Simulation summary

crystal  symmetry  system  functional  remark  surface energy [J/m2]
CIrV2  R3m  (11-20)-oriented surface, film thickness 7.1 Å  SevenNet-0 (machine-learned potential)  -  2.85
Ti2TaIr  P4/mmm  (110) surface, 8.7 Å film  DFT-LDA  doubtful: it includes the strain energy of another functional's geometry  2.47
O3OsSr  C2/m  (001)-oriented surface, film thickness 16.4 Å  MACE-MPA-0 (machine-learned potential)  -  1.10
scandium(III) telluride  R-3  (11-20)-oriented surface, film thickness 3.5 Å  MACE-MPA-0 (machine-learned potential)  -  0.53
Ag4Sc5Zn  P4/mmm  (101)-oriented surface, film thickness 6.6 Å  r2SCAN+D3(BJ)-ATM  -  1.64
Hf3Mn2Ag  P4/mmm  (110) surface, 4.4 Å film  PET-OMat-S (machine-learned potential)  -  1.67
AsSc3Te3  P21/m  (010)-oriented surface, film thickness 9.9 Å  GGA-PBEsol  -  0.80
HfZrBiSb  P-3m1  (11-20) surface, 10.3 Å film  HSE  doubtful: it includes the strain energy of another functional's geometry  1.17
FePdNi3  P-1  (001) surface, 10.7 Å film  HSE  doubtful: it includes the strain energy of another functional's geometry  1.98
Cu2La3  I4/mmm  (101)-oriented surface, film thickness 7.1 Å  r²SCAN  -  1.04
Hf6N5  C2/m  (110)-oriented surface, film thickness 4.6 Å  GGA-PBEsol  -  2.47
CrW  Imma  (001)-oriented surface, film thickness 12.8 Å  r2SCAN+rVV10  -  3.75
V2MoO6  P42/mnm  (100) surface, 4.7 Å film  HSE  doubtful: it includes the strain energy of another functional's geometry  0.73
Au2GaZr  Fm-3m  (110)-oriented surface, film thickness 4.6 Å  PBEsol+SOC  -  1.20
AgW6  R-3  (10-10)-oriented surface, film thickness 10.3 Å  vdW-DF-cx  doubtful: it includes the strain energy of another functional's geometry  3.17
La3Pt2NiIn3  P-62m  (10-10) surface, 6.6 Å film  DFT-LDA  doubtful: it includes the strain energy of another functional's geometry  1.29
VTi3C3N  R3m  (11-20) surface, 6.0 Å film  r²SCAN  -  3.45
barium chromate  I41/amd  (110)-oriented surface, film thickness 8.3 Å  SCAN+rVV10  doubtful: it includes the strain energy of another functional's geometry  0.47
Fe11Si  Cmmm  (010)-oriented surface, film thickness 5.9 Å  GGA-PBEsol  -  3.07
LaPtBi  P63mc  (11-20) surface, 7.1 Å film  r²SCAN  -  0.96
Y2CS  P63/mmc  (11-20) surface, 3.7 Å film  r²SCAN  -  1.20
CuNi  I41/amd  (001)-oriented surface, film thickness 12.2 Å  PET-OMat-S (machine-learned potential)  -  2.08
Ag8Cu  C2/m  (100)-oriented surface, film thickness 8.7 Å  EAM (force field)  -  0.99
lithium peroxide  P-6m2  (11-20)-oriented surface, film thickness 4.7 Å  HSE  -  0.99
AsC2GaTi4  P-6m2  (11-20)-oriented surface, film thickness 7.7 Å  SevenNet-0 (machine-learned potential)  -  1.92
Ba4InZn2  R-3m  (10-11)-oriented surface, film thickness 9.8 Å  PBEsol+D3(BJ)  doubtful: it includes the strain energy of another functional's geometry  0.49
MgGa3  Pm-3m  (111) surface, 9.5 Å film  BEEF-vdW  doubtful: it includes the strain energy of another functional's geometry  0.50
O6Ta2V  C2/m  (010)-oriented surface, film thickness 5.6 Å  CHGNet 0.3.0 (machine-learned potential)  -  0.67
PSr2  Fd-3m  (001)-oriented surface, film thickness 12.5 Å  MACE-MPA-0 (machine-learned potential)  -  0.36
GaNi4SbZr2  P-3m1  (10-10)-oriented surface, film thickness 3.6 Å  HSE  doubtful: it includes the strain energy of another functional's geometry  2.34
θ-CuGa2  -  (001)-oriented surface, film thickness 11.5 Å  DFT-LDA  -  1.18
ordered Hg0.5Zn0.5Se  Cm  (010)-oriented surface, film thickness 6.2 Å  HISS  doubtful: it includes the strain energy of another functional's geometry  0.31